Simulation summary

TiGeO₄ (space group Cmmm), (010) slab, 16.1 Å thin film; DFT (r2SCAN); electron affinity χ 6.4 eV
r-boron nitride (space group R3m), two-dimensional (2D) nanosheet, 1 monolayer; rev-vdW-DF2; electron affinity χ 1.7 eV [observed: BN (cubic, F-43m): electron affinity -0.3 eV]
BiSbTeSe₂, two-dimensional (2D) nanosheet; HSE06@PBE (remark: doubtful); electron affinity χ 4.8 eV
Pt2SSe3 (space group Pm), sheet, 1 layer; optB88-vdW (remark: doubtful); electron affinity χ 4.8 eV